First-principles data

* Al/Ir(111) (single adatom, 1.5% biaxial tensile strain): r2SCAN+rVV10 (remark: the program warned about an electronic state) minimum adatom–Ir distance in the ground-state adsorption geometry 2.43 Å, adatom z coordinate at its ground-state site, with the clean surface's topmost atom at z = 0 1.77 Å, net atomic charge from Bader analysis at the most stable site 1.50 e, adatom local spin magnetic moment, magnitude, by Hirshfeld analysis at the energetically most favorable site 0.00 Bohr magnetons